Simulation summary

[r²SCAN+rVV10] B₂Se₇Tl₂ in #15: theoretical least direct gap slope with log volume = 2.09 eV, hydrostatic bulk modulus = 22.2 GPa
[r2SCAN meta-GGA] TiNi₁₂Si₃ (titanium nickel silicide) in #123: reflectance (450 nm) = 59 %, reflectance (550 nm) = 64 %, reflectance (633 nm) = 68 %, reflectance (650 nm) = 68 %
[r²SCAN+rVV10] La₂AgSe (lanthanum silver selenide) in #63: shear modulus = 23.1 GPa, Young's modulus = 61.7 GPa, Poisson ratio = 0.34, density = 6.73 g/cm³, hydrostatic bulk modulus = 62.2 GPa, universal anisotropy index = 2.3
[r2SCAN meta-GGA] Ta5Nb6Sb in Immm: volume = 18.2 Å³/atom
[r²SCAN+rVV10] selenium(IV) oxide in #19: electron mass (along a) = 1.1 m_e, electron mass (along c) = 2.3 m_e, electron mass (along b) = 3.2 m_e
[r2SCAN meta-GGA] TiAl₂Ge (titanium aluminum germanide) in #139: mean interband ε2 from 800 to 2500 nm = 28
[r²SCAN+U] Li₄Mn₃O₇ (lithium manganese oxide) in #2: electrons per atom (filled shells, Mn 3d) = 4.9, band centre from the valence band top (filled shells, Mn 3d) = -3.96 eV, electrons per atom (filled shells, O 2p) = 5.1, band centre from the valence band top (filled shells, O 2p) = -3.42 eV
[r2SCAN meta-GGA] K₃CaV₂O₈ (potassium calcium vanadium oxide) in #12: energy of formation = -2.52 eV/atom